Simulation summary

elementary step NH3* → NH2* + H* on C2H5-covered Ru(10-15) with 5.9 preadsorbed C2H5 per nm², simulation cell of 1.35 nm² in the surface plane by optB88-vdW//rev-vdW-DF2 (remark: the same calculation in rev-vdW-DF2 missed its lab check on clean surfaces' barriers; the layer has a lower arrangement that the search missed; the layer rearranges into a higher form than its reference, and a lower one may exist; the search may have missed a lower arrangement of the layer) → energy barrier for the surface reaction from the adsorbed initial state 1.00 eV, transition-state energy relative to that on the clean surface, both referenced to the gas phase 0.65 eV